Calculated properties

When Sc$_6$TeSe$_{12}$ [R-3] is calculated with r2SCAN, the E$_f$ is -1.4 eV per atom. When PbSi$_5$C$_6$ [Pmm2] is calculated with PBEsol, the cell volume per atom is 11 Å3/atom. We ran PET-MAD-S 1.6+D3(BJ) (machine-learned potential) on Zn$_5$HgS$_6$ [P3m1] and found that its cell volume per atom is 20 Å3/atom. When MgNb2B6 [P6/mmm] is calculated with PET-OMat-S (machine-learned potential), the E$_f$ is -0.5 eV per atom. When Ta$_4$TiHf$_3$Ge$_4$ [I4mm] is calculated with PET-OMAD-S (machine-learned potential), the cell volume per atom is 18 Å3/atom. When Sn$_2$AgIn$_2$ [P-3m1] is calculated with HSE06, the average DOS within approximately ±0.2 eV of the Fermi level is 0.304 states/eV per atom. We ran SevenNet-0 (machine-learned potential) on Y$_3$MgC [Pm-3m] (uniaxial [110] strain of +2%) (remark: without LO-TO splitting) and found that its top zone-centre optical mode is 341 cm^-1. We ran r2SCAN on InYFr$_2$I$_6$ [Fm-3m] and found that its a-axis length is 12.67 Å, its ρ$_{calc}$ is 4.605 g/cm^3 and its mean NN distance is 3.342 Å. When CdCsAs [P4/nmm] is calculated with PBEsol, the bulk modulus K is 21 GPa. We ran r2SCAN on Ga$_4$SrO$_7$ [C2/c] (uniaxial [010] strain of -0.75%) and found that its E$_{strained}$ − E$_{unstrained}$ is 0.315 meV per atom and its stress along the uniaxial loading direction (positive for tension) is -0.953 GPa. We ran PBEsol on Ga$_3$In$_2$Sb$_5$ [Imm2] and found that its calculated bandgap is 0.0 eV. Experimentally, Ga0.6In0.4Sb (alloy, F-43m) has a band gap of 0.4 eV (polycrystal, 300 K, electrical and optical). We ran r2SCAN-L on Pt$_3$Ge$_2$ [Cmcm] (remark: doubtful: it includes the strain energy of another functional's geometry) and found that its E$_f$ is -0.4 eV per atom. When HfSnO4 [P21/c] is calculated with r2SCAN, the cell volume per atom is 12 Å3/atom. We ran PBEsol+D3 on AlAgCsF$_6$ [C2] and found that its calculated bandgap is 0.0 eV. We ran evGW0@r2SCAN on K3RbCl4 [Cmmm] and found that its calculated minimum direct energy gap is 8.436 eV. We ran M05-2X on hexagonal cadmium selenide (uniaxial [1-100] strain of +1%) and found that its calculated bandgap is 3.8 eV. Measurements on unstrained CdSe (hexagonal, P63mc) find a band gap of 1.7 eV.